Calculated properties

We ran DFT-r2SCAN on orthorhombic La6Pt2Sn (space group Immm, orthorhombic) and found that its nearest-neighbour La–Pt distance is 2.87 Å and its nearest-neighbour La–Sn distance is 3.28 Å.